Calculated properties

* 4H-SiC (space group P63mc), Cl on C's site next to P on Si's site, 4H polytype, charge +1, spin 1/2, on the hexagonal site of C and the hexagonal site of Si, about Cs symmetry, nucleus: C with 4 Si at 1.83 to 1.90 Å, 1.83 Å from the atom with the most spin: HSE06 smallest-magnitude principal value of the ¹³C hyperfine tensor 25.7 MHz, principal ¹³C hyperfine coupling constant of intermediate magnitude 25.9 MHz, ¹³C hyperfine principal value A_zz (largest in magnitude) 30.3 MHz, core-polarization contribution to the ¹³C isotropic hyperfine coupling constant 0.38 MHz
* cubic diamond (carbon), aluminum-beryllium pair (AlC–BeC), charge +1, spin 1, about C3v symmetry, nucleus: C with 4 C at 1.53 to 1.55 Å, 2.42 Å from the atom with the most spin, mean of 3 alike: HSE06 smallest-magnitude principal value of the ¹³C hyperfine tensor 4.60 MHz, principal ¹³C hyperfine coupling constant of intermediate magnitude 4.71 MHz, ¹³C hyperfine principal value A_zz (largest in magnitude) 10.9 MHz, core-polarization contribution to the ¹³C isotropic hyperfine coupling constant -2.14 MHz
* monoclinic HfO2 (space group P21/c), C on O's site next to S on O's site, charge +1, spin 1/2, on the O site with 3 Hf at a mean 2.08 Å and the O site with 3 Hf at a mean 2.08 Å, about C1 symmetry, nucleus: C with 1 S at 1.72 Å and 3 Hf at 2.20 to 2.37 Å, part of the defect and with the most spin: HSE06 smallest-magnitude principal value of the ¹³C hyperfine tensor -1.17 MHz, principal ¹³C hyperfine coupling constant of intermediate magnitude -3.88 MHz, ¹³C hyperfine principal value A_zz (largest in magnitude) 170 MHz, core-polarization contribution to the ¹³C isotropic hyperfine coupling constant -66.3 MHz